Ag4Al3(11-20) surface [R-3m, #166], 7.2 Å film | DFT (r2SCAN) | density of states within about 0.2 eV of the Fermi level 0.310 states/eV per atom
HfNbMn2(110) surface [Fm-3m, #225], 4.3 Å film | hybrid DFT (HSE06) | density of states within about 0.2 eV of the Fermi level 0.555 states/eV per atom | spin polarisation near the Fermi level 2.77 % | largest spin moment on one atom 3.346 μB
Ca5ZnIn4, (110)-oriented film, about 8 Å thick, with Tl for the outermost In | mBEEF | density of states within about 0.2 eV of the Fermi level 0.712 states/eV per atom
La2AgAs [Cmcm], (110) surface, 8.0 Å film | DFT-PBEsol | density of states within about 0.2 eV of the Fermi level 1.080 states/eV per atom
HfV2Ga4(101) surface [I4/mmm, #139], 4.0 Å film | r2SCAN+D3(BJ)-ATM+SOC | density of states within about 0.2 eV of the Fermi level 0.948 states/eV per atom
SrCa2Zn2Si2(11-20) surface [R-3m, #166], 4.2 Å film | DFT (r2SCAN) | density of states within about 0.2 eV of the Fermi level 0.774 states/eV per atom
Ag4Cu(100) surface [P4/nmm, #129], 4.3 Å film | HSE12 | density of states within about 0.2 eV of the Fermi level 0.242 states/eV per atom
Fe4Co3Pd(100) surface [I4/mmm, #139], 3.8 Å film | PBEsol+SOC | density of states within about 0.2 eV of the Fermi level 1.006 states/eV per atom | largest spin moment on one atom 2.912 μB | largest orbital moment on one atom, in size 0.078 μB
Ti2MoCu [P4/mmm], (110) surface, 6.7 Å film | r2SCAN+SOC | density of states within about 0.2 eV of the Fermi level 0.897 states/eV per atom
MgIr2Sn2(10-10) surface [P-3m1, #164], 11.6 Å film | r2SCAN+SOC | density of states within about 0.2 eV of the Fermi level 0.484 states/eV per atom
PdCu4Zn5, (110) film, about 8 Å thick, with Cd for the outermost Zn | SG4 (remark: doubtful) | density of states within about 0.2 eV of the Fermi level 0.389 states/eV per atom
Zr6N2O(001) surface [Pnnm, #58], 9.7 Å film | HISS | density of states within about 0.2 eV of the Fermi level 0.503 states/eV per atom
Mg8Rh2Au(001) surface [C2/m, #12], 12.4 Å film | DFT (r2SCAN) (remark: doubtful) | density of states within about 0.2 eV of the Fermi level 0.339 states/eV per atom
Ti4CuZn, (110)-oriented film, about 10 Å thick, with Ni for the outermost Cu | DFT-PBEsol | density of states within about 0.2 eV of the Fermi level 0.997 states/eV per atom | spin polarisation near the Fermi level 4.27 % | largest spin moment on one atom 0.698 μB
Nb5Ir4Rh [P4/mmm] | hybrid DFT (HSE06) | density of states within about 0.2 eV of the Fermi level 0.691 states/eV per atom
AgCu9 [Pmmm, #47] | WC | density of states within about 0.2 eV of the Fermi level 0.281 states/eV per atom